First-principles data

PBE+D3(BJ) run on B2InN3 (space group Cm) finished: average of the 3 shortest interatomic distances from the In site = 2.188 Å